compound; symmetry; case; method; net spin on all the Al atoms [electrons]; net spin on all the Mg atoms [electrons]; net spin on all the N atoms [electrons]
wurtzite AlN; P6_3mc; magnesium–magnesium defect pair (Mg_Al–Mg_Al), charge state +1, total spin 3/2, approximate point group C1; r²SCAN on HSE06 geometries; -0.01; 0.08; 2.93